Compound & Symmetry & Functional & Remark & Lowest zone-center optical phonon frequency (negative if imaginary) [cm-1] \\
\hline
AuAg2Br3 & Cmcm, orthorhombic & SevenNet-0 (machine-learned potential) & doubtful: it relaxed to a cell whose proportions differ from the given one's by over 8% & -33.23 \\